First-principles data

SiBiTe3, Sn substituting for Bi in a sheet, 25% Sn | LAK | work function: 4.8 eV
BaSrCdPBi in Cmc21, (100) surface, 9.2 Å film | r2SCAN+SOC (remark: doubtful: it includes the strain energy of another functional's geometry) | surface energy per unit area: 0.7 J/m2
AgCu in P4/nmm | r2SCAN+D3(BJ) (remark: doubtful: it includes the strain energy of another functional's geometry) | E_form: 0.1 eV per atom
Hf4ZrS4Se6, Sb_Se (site 4 of 6) in a sheet, with 16.7% antimony | r²SCAN | lattice constant a: 3.696 Å | unit-cell edge length b: 32.43 Å | thickness excluding van der Waals radii: 3.712 Å | average distance from the impurity site to the 3 nearest atoms: 2.967 Å | change in the in-plane area per atom: -0.535 %